First-principles data

Calculations on Mo₂CSi (space group P6̄m2, hexagonal) with HSE06 yield a calculated VBM–CBM gap of 0.00 eV.
Calculations on a (11-20) film of MgZn3Te4 (about 11 Å thick, with Se for the outermost Te) with HSE06 yield a calculated VBM–CBM gap of 2.94 eV.
With sX-LDA, we obtain for ordered In₀.₅Al₀.₅Bi(110) surface (space group I4̄2d, tetragonal) (9.3 Å thick) a calculated VBM–CBM gap of 0.61 eV.
Calculations on the (001) surface of Sb5Se8 (space group F-43m) (11.7 Å film) with HSE06 yield a calculated VBM–CBM gap of 0.00 eV.
With HISS, we obtain for Ta₄CN(010) surface (space group C2/m, monoclinic) (7.7 Å thick) a calculated VBM–CBM gap of 0.00 eV.
With r2SCAN, we obtain for Mg₄NiO₅(100) surface (space group C2/m, monoclinic) (17.1 Å thick) a calculated VBM–CBM gap of 0.00 eV.
Calculations on MgAc₂O₄(100) surface (space group I4/mmm, tetragonal) (9.8 Å thick) with HISS yield a calculated VBM–CBM gap of 3.62 eV.
Calculations on AuCu₂Zn (space group Pmmm, orthorhombic) with HSE06 yield a calculated VBM–CBM gap of 0.00 eV.
With PBEsol, we obtain for the (010) surface of Ag5Cu (space group Cm) (8.5 Å film) a calculated VBM–CBM gap of 0.00 eV.
Calculations on a (001) surface slab of PbF₃ (~9 Å thick, outermost F replaced by Br) with HISS yield a calculated VBM–CBM gap of 3.64 eV.
Calculations on the (10-10) surface of V5Cr (space group P63/mmc) (8.5 Å film) with HSE06 yield a calculated VBM–CBM gap of 0.00 eV.
Calculations on YPd₇Si₂(100) surface (space group I4/mmm, tetragonal) (8.0 Å thick) with HSE12 yield a calculated VBM–CBM gap of 0.00 eV.
With HSE06, we obtain for MgZnGa(112̄0) surface (space group P6̄m2, hexagonal) (6.5 Å thick) a calculated VBM–CBM gap of 0.00 eV.
With HSE06, we obtain for Ta₂Ru₃IrAl₂(110) surface (space group P4mm, tetragonal) (10.8 Å thick) a calculated VBM–CBM gap of 0.00 eV.
With HSE06, we obtain for Zr₅Ga₃ (space group I4/mcm, tetragonal) a calculated VBM–CBM gap of 0.00 eV. Measurements on Zr5Ga3 (D8_8 (Mn5Si3 type), P63/mcm) find a band gap of 0 eV (a metal, no gap).
Calculations on VIr₂Zn(110) surface (space group P4/mmm, tetragonal) (3.9 Å thick) with r²SCAN+SOC yield a calculated VBM–CBM gap of 0.00 eV.